{"formula": "the gas-phase dissociative electron attachment e⁻ + TiClI → TiCl⁻ + I", "xc": "ωB97M-V//ωB97X-D3(BJ)", "remark": "not checked against measurements", "thermochemical threshold at 0 K [eV]": 2.35}
{"formula": "solid Mo(C16H20)H2 (C16H20 has SMILES CC(C)(c1ccc[cH-]1)C(C)(C)c1ccc[cH-]1)", "case": "molecular crystal, space group C2/c, 4 formula units per primitive cell", "xc": "r2SCAN-D4//rev-vdW-DF2", "remark": "the same calculation in rev-vdW-DF2 missed its lab check on differences between like compounds", "E_sub (no ZPE or thermal corrections) [kJ/mol]": 110.4, "sublimation enthalpy at 298 K, estimated as the static lattice energy magnitude minus 2RT [kJ/mol]": 105.5, "D4 dispersion contribution to the static sublimation energy [kJ/mol]": 69.5}
{"formula": "aqueous-phase oxidation by the HO2⁻ anion of the Ge–H bond in SiGe modeled as a Ge(SiH3)2(OH)–H cluster", "case": "explicit solvation by 3 extra waters, 1 molar etchant, oxidation in more than one elementary step", "xc": "LC-ωPBE-D3(BJ)/SMD//B3LYP-D4", "remark": "this method missed its lab check; no saddle was found, so a constrained structure stands in for it", "relative Gibbs energy of TS1 (Ge-O formation, 25 °C, separated reactants taken as zero) [kJ/mol]": 29.2}
{"formula": "rutile SnO2", "case": "point defect Si_Sn, ground-state configuration in each charge state", "xc": "DD-r2SCAN", "remark": "the supercell may bias an open shell's anisotropy; not checked against measurements", "biaxial strain coefficient of the formation energy ((001) plane, tensile strain positive) in charge state +1, Fermi energy at the valence-band maximum [meV/%]": 132, "dE_f/dε (uniaxial stress ∥ [100], tensile ε > 0, q = +1, E_F = E_VBM) [meV/%]": 26}
{"formula": "gaseous MoOCl(OMe)", "case": "name: chloro(methoxo)oxomolybdenum", "xc": "B2GP-PLYP-D3(BJ)//ωB97X-D3(BJ)", "remark": "the singlet is spin-contaminated, so the true gap may differ much", "ΔE_elec(singlet − triplet) [eV]": 0.21}
{"formula": "a-InGaZnO4 (cooling rate 3 K/ps)", "case": "Ga atom (bonded to 5 O; 3.78 Å from the defect) at an O vacancy holding two H (charge +2; as one H on metal and a hydroxyl; the missing O was bonded to 1 In, 1 Ga and 2 Zn; nearest metals Ga at 1.9 Å, Zn at 2.1 Å, Zn at 2.5 Å, In at 2.6 Å and Ga at 3.5 Å)", "xc": "r²SCAN", "remark": "such values missed their lab check; a learned potential made the glass; includes a lasting rearrangement of the glass", "⁷¹Ga quadrupolar coupling constant C_Q [MHz]": -17.1, "quadrupolar asymmetry": 0.44}
{"formula": "Ta", "sg": "P42/mnm", "case": "Si migration by the interstitial mechanism", "xc": "PBEsol on r2SCAN geometries", "remark": "the same calculation in r2SCAN missed its lab check", "highest transition-state energy, with the substitutional dopant as the zero of energy [eV]": 3.74}
{"formula": "Li-P co-doped wurtzite AlN with 4.17% Li and 4.17% P on the cation sites", "case": "zero stress, one Al44Li2P2N48 special quasirandom structure (SQS), single-domain", "xc": "r²SCAN", "remark": "the same calculation in r2SCAN+rVV10 missed its lab check", "piezoelectric charge coefficient (d33) [pm/V]": 5.2, "piezoelectric charge coefficient (d31) [pm/V]": -2.1, "piezoelectric charge coefficient (d15) [pm/V]": -2.4, "thin-film piezoelectric coefficient d33,f along c, substrate-clamped [pm/V]": 4.04}
{"formula": "wurtzite AlN", "sg": "P6_3mc", "case": "point defect Pt_i, at the energy minimum of the migration path", "xc": "GGA-PBEsol", "remark": "not checked against measurements", "relaxation volume of the defect with charge 0 [Å3]": 19.1}
{"formula": "amorphous Al2O3 surface with an OH density of 7.2 nm⁻²", "case": "MoO2Cl2 adsorbed on a full inhibitor layer of phenol (bound by phenol + OH* → C6H5O* + H2O; 3.6 per nm²), supercell area of 1.11 nm²", "xc": "transition-state theory on optB88-vdW//r2SCAN+rVV10", "remark": "not checked against measurements; one patch of a glass that a learned potential made; the slab has a lower form; with estimated vibrations", "activation energy for molecular desorption from the Arrhenius equation at 400 °C [eV]": 0.54, "log10(k_des/s⁻¹) for molecular desorption at 250 °C": 11.2, "log10(k_des/s⁻¹) for molecular desorption at 400 °C": 12.4, "log10(k_des/s⁻¹) for molecular desorption at 550 °C": 13.1}
{"formula": "gas-phase ion-pair formation e⁻ + SiMe2(OtBu) → SiMe(OtBu)⁺ + CH3⁻ + e⁻", "xc": "PBE0-D3(BJ)//ωB97X-D3(BJ)", "remark": "not checked against measurements", "thermochemical threshold at 0 K [eV]": 9.83}
{"formula": "pyridine adsorbed on bare NiAl(110)", "case": "not dissociated, surface concentration 1.08E14 cm-2", "xc": "r2SCAN+rVV10", "shortest N(adsorbate)-Al(surface) bond length [Å]": 2.08}
{"formula": "pristine (10-10) facet of hexagonal wurtzite ZnO", "case": "etch step PF3(g) → F (on 2 Zn) + PF2 (on 1 O and 1 Zn) (PF3 breaking its P-F bond), in-plane cell area of 1.34 nm²", "xc": "rev-vdW-DF2//r2SCAN+rVV10", "remark": "not checked against measurements; the path starts from an adduct; the saddle covers only a later part of the step", "E_a from the start of the path [eV]": 0.05, "saddle-point energy relative to the separated-reactant asymptote [eV]": -1.31}
{"formula": "Si2ON2", "sg": "Cmc21", "case": "Ca on Si's site", "xc": "HSE", "remark": "this charge state isn't settled", "nearest-neighbor Ca-O distance (charge state +4) [Å]": 2.26, "displacement of Ca from the lattice site in charge state +4 [Å]": 2.90, "nearest-neighbor Ca-O distance (charge state +2) [Å]": 2.07, "displacement of Ca from the lattice site in charge state +2 [Å]": 3.02, "nearest-neighbor Ca-O distance (charge state 0) [Å]": 2.06, "displacement of Ca from the lattice site in charge state 0 [Å]": 1.98}
{"formula": "bare Ru(0001)", "case": "recoil ejection of Ru from the surface, kick along the outward normal to the Ru atom, which has 9 Ru-Ru bonds to the surface and is outermost, 0.76 nm² cell at 0 K, one trajectory after a recoil of 8.643 eV", "xc": "r2SCAN molecular dynamics", "force pulling the Ru atom back toward the surface at 14.32 fs [eV/Å]": 2.28, "force pulling the Ru atom back toward the surface at 26.45 fs [eV/Å]": 2.33, "force pulling the Ru atom back toward the surface at 42.33 fs [eV/Å]": 2.73, "force pulling the Ru atom back toward the surface at 60.51 fs [eV/Å]": 2.68, "force pulling the Ru atom back toward the surface at 78.39 fs [eV/Å]": 2.19, "force pulling the Ru atom back toward the surface at 104.54 fs [eV/Å]": 1.57}
{"formula": "Si–Si bond scission in SiH3-SiH3 (Si cluster model) by aqueous H2F3⁻", "case": "3 extra explicit H2O, [etchant] = 1 M, associative alternative to the lowest pathway found", "xc": "ωB97M-V/C-PCM//B3LYP-D4", "remark": "this method missed its lab check", "Gibbs free energy barrier at 25 °C (largest rise from the reactants or any preceding minimum) [kJ/mol]": 108.8}
{"formula": "a-In-Zn-O (cation ratio In:Zn = 2:1)", "case": "In atom (neighbours O at 2.07, 2.08, 2.23, 2.25, 2.43 and 2.59 Å; nearest metal In at 3.29 Å; 5.42 Å from the defect) at an O vacancy (charge +1; the missing O was bonded to 3 In; nearest metals In at 1.8 Å, In at 2.3 Å, In at 3.4 Å, In at 3.6 Å and In at 3.7 Å)", "xc": "LAK on r2SCAN geometries", "remark": "not checked against measurements; a learned potential made the glass; it may ionize in a larger cell; the isotropic part lacks core polarization; this form is never the stable one in HSE06", "isotropic hyperfine constant A_iso of ¹¹⁵In [MHz]": 87.0, "¹¹⁵In HFCC (smallest-magnitude principal component) [MHz]": 83.0, "A_mid(¹¹⁵In) (hyperfine principal value of intermediate magnitude) [MHz]": 84.0, "¹¹⁵In hyperfine interaction along the principal axis of strongest coupling [MHz]": 95.0}
{"formula": "amorphous Si3N4 with 4.3 NH2 and 4.3 NH per nm²", "case": "(tert-butyl)phosphine adsorbed, 1.16 nm² cell", "xc": "transition-state theory on HSE06-D3(BJ)//r2SCAN+rVV10", "remark": "not checked against measurements; one patch of a glass that a learned potential made; the slab has a lower form", "activation energy for molecular desorption from the Arrhenius equation at 250 °C [eV]": 0.54, "log10(k_des/s⁻¹) for molecular desorption at 150 °C": 9.8, "log10(k_des/s⁻¹) for molecular desorption at 250 °C": 11.1, "log10(k_des/s⁻¹) for molecular desorption at 350 °C": 11.9, "log10(k_des/s⁻¹) for molecular desorption at 450 °C": 12.4}
{"formula": "cubic TiN", "sg": "Fm-3m", "case": "ruthenium diffusing by the vacancy mechanism, replacing nitrogen, with a nitrogen-site vacancy as its partner", "xc": "optB86b-vdW on r2SCAN geometries", "remark": "the same calculation in r2SCAN missed its lab check", "activation energy of diffusion at a fixed vacancy concentration [eV]": 2.72}
{"formula": "SiH(NMe2)3 adsorbed on bare RuAl(110)", "case": "coverage 1.00 per nm², reacted: split into SiC6H18N3 (on Ru) and H (on Ru), 1 Si-H bond opened", "xc": "r2SCAN+rVV10", "remark": "this method missed its lab check; other products may be lower", "energy of reactive adsorption from the gas phase, negative for exothermic adsorption [eV]": -3.19}
{"formula": "gaseous CoO(OH)2", "case": "name: dihydroxooxocobalt", "xc": "binary-encounter-Bethe (BEB) theory on Hartree-Fock orbitals with an ωB97M-V threshold", "remark": "not checked against measurements; its ionization threshold is unsure; Hartree-Fock's electronic state may differ from DFT's", "k_ion (Maxwellian electrons, k_BT = 2 eV) [m³/s]": 4.7e-17, "k_ion (Maxwellian electrons, k_BT = 3 eV) [m³/s]": 5.7e-16, "k_ion (Maxwellian electrons, k_BT = 5 eV) [m³/s]": 5.1e-15, "k_ion (Maxwellian electrons, k_BT = 10 eV) [m³/s]": 3.5e-14}
{"formula": "a-In-Zn-O (cation ratio In:Zn = 1:5)", "case": "Zn atom (bonded to 3 O and 1 H; to 4 O without the defect; 1.98 Å from the defect) at an O vacancy holding two H (charge +2; as one H on metal and a hydroxyl; the missing O was bonded to 1 In and 3 Zn; nearest metals Zn at 1.9 Å, Zn at 2.2 Å, In at 2.3 Å, Zn at 2.8 Å and Zn at 3.1 Å)", "xc": "LAK on r2SCAN geometries", "remark": "such values missed their lab check; a learned potential made the glass", "QCC C_Q for Zn-67 [MHz]": 37.4}
{"formula": "CH2NC on Cu(111)", "xc": "optB88-vdW//rev-vdW-DF2", "remark": "the same calculation in rev-vdW-DF2 missed its lab check", "ΔE_form with CH4, NH3 and H2 gases as the energy reference [eV]": 4.13}
{"formula": "amorphous mixed oxide of indium, gallium and zinc in the atomic proportions 5:1:3", "case": "In atom (neighbours O at 2.09, 2.22, 2.24, 2.30 and 2.45 Å; H at 1.79 Å; nearest metal In at 3.11 Å; 1.79 Å from the defect) at an O vacancy holding two H (charge 0; as two H on metals; the missing O was bonded to 3 In and 1 Zn; nearest metals In at 2.0 Å, In at 2.5 Å, Zn at 2.5 Å, In at 2.7 Å and In at 2.8 Å)", "xc": "r2SCAN ΔSCF", "remark": "not checked against measurements; a learned potential made the glass; includes a lasting rearrangement of the glass", "E_B(In 3d) − ⟨E_B(In 3d, defect-free film)⟩ [eV]": 0.06}
{"formula": "the reaction PH* → H* + P* on Ru/Si-terminated CsCl-type RuSi(110)", "xc": "harmonic transition-state theory on r2SCAN+rVV10//rev-vdW-DF2", "remark": "the same calculation in rev-vdW-DF2 missed its lab check on barriers", "log10 k_f(200 °C) in s⁻¹": 12.9, "log10 k_f(300 °C) in s⁻¹": 13.0, "log10 k_f(400 °C) in s⁻¹": 13.0, "log10 of the backward rate constant in site⁻¹ s⁻¹ at 300 °C and unit coverages": 11.6}
{"formula": "diamond cubic Si", "case": "B_Si-In_Si associate, total magnetization (μB): 0 for q = 0, 1 for q = -1", "xc": "HSE", "remark": "the spin is unsure; such barriers missed their lab check, and real ones can be far lower", "ΔE_b for e⁻ capture (Marcus), initial charge state 0 [eV]": 1.04, "hole capture barrier from Marcus theory (initial charge state -1) [eV]": 0.02}
{"formula": "zinc-blende GeSi", "sg": "F-43m", "case": "Li on Si's site", "xc": "DD-RSH-CAM", "nearest-neighbor Li-Ge distance (charge state -2) [Å]": 2.31, "displacement of Li from the lattice site in charge state -2 [Å]": 0.26}
{"formula": "2H-WS2", "sg": "P6_3/mmc", "case": "point defect Ti_W", "xc": "r2SCAN+rVV10 with HSE06 band edges", "remark": "such peaks were too low in GaN; this method missed its lab check on levels", "photoluminescence peak energy for radiative recombination of a valence-band hole with the defect in charge state -2 [eV]": 0.84}
{"formula": "Nb–Xe pair (neutral atoms, isolated)", "case": "head-on impact, CM-frame energies, lowest electronic state obtained", "xc": "scalar-relativistic ωB97M-V", "remark": "not checked against measurements", "distance of closest approach at 1 eV [Å]": 2.412, "distance of closest approach at 3 eV [Å]": 2.185, "distance of closest approach at 10 eV [Å]": 1.892, "distance of closest approach at 30 eV [Å]": 1.597, "distance of closest approach at 100 eV [Å]": 1.272, "distance of closest approach at 300 eV [Å]": 0.979}
{"formula": "gas-phase reaction CHCF → CCF + H", "xc": "a collision-limit estimate on r2SCAN-D4//PBE0-D3(BJ) with Lindemann falloff", "remark": "not checked against measurements", "log10 of the upper limit to the rate constant in s⁻¹ at 300 °C in 100 Pa of N2": -34.7}
{"formula": "gas-phase reaction Ni(acac)2 + NH3 → Ni(NH2)(acac) + Hacac", "case": "acac: acetylacetonato", "xc": "ωB97M-V//PBE0-D3(BJ)", "remark": "not checked against measurements; spin-contaminated; a ground state's spin is unsure", "reaction enthalpy ΔH_r at T = 298 K [kJ/mol]": 126.6, "Gibbs free energy change of the reaction at 298 K and 1 bar [kJ/mol]": 101, "Gibbs free energy change of the reaction at 500 K and 1 bar [kJ/mol]": 83, "Gibbs free energy change of the reaction at 700 K and 1 bar [kJ/mol]": 64}
{"formula": "the reaction Co(iPr-amd)2* → Co(CH3CH(CH2)NC(CH3)NCH(CH3)CH3)(iPr-amd)* + H* on Co/Si-terminated CoSi(100)", "case": "iPr-amd: N,N'-diisopropylacetamidinate", "xc": "RPBE//rev-vdW-DF2", "remark": "may be bound too weakly, as this method favours another spin; the barrier may be too low, as DFT didn't follow the whole path", "transition-state energy relative to the gas-phase reactant [eV]": 0.37}